rev-vdW-DF2 run on Al(Me-amd)Cl adsorbed on Al/Sc-terminated Al3Sc(111), Me-amd: N,N'-dimethylacetamidinate finished: C–C bond distance in the adsorbate = 1.49 Å, r(Al–Cl) within the adsorbate = 2.24 Å